{"compound": "LiBiF6", "space_group": "R-3", "system": "at T = 300 K", "method": "r²SCAN", "phonon frequency at 50% of cumulative κ_lat (grain size 100 nm) [cm⁻¹]": 44, "phonon frequency at 90% of cumulative κ_lat (grain size 100 nm) [cm⁻¹]": 202}